compound	space group	method	remark	ΔH_mix from the Fm-3m end members Al and Ti [meV/atom]
L12 titanium trialuminide	Pm-3m	GGA-PBE	doubtful: the cell and its end members may not have kept one structure	-390.5
γ-titanium monoaluminide	-	LAK	doubtful: the cell and its end members may not have kept one structure	-487.7